amorphous InGaZnO4 of low density (5.24 g/cm³), O atom (bonded to 2 In and 2 Ga at 1.86 to 2.42 Å), defect-free, quenched sample 2 by r²SCAN with semicore states (remark: such values missed their lab check; a learned potential made the glass; the sign means little, as η is near 1) => nuclear quadrupole coupling constant C_Q of ¹⁷O -2.66 MHz